{"formula": "Mo1 N2 W3", "sg": "Pmm2, no. 25", "xc": "LAK", "remark": "doubtful: it includes the strain energy of another functional's geometry", "Mo2N–W2N mixing energy (Pmmn endmembers as reference) [meV/atom]": 5.291}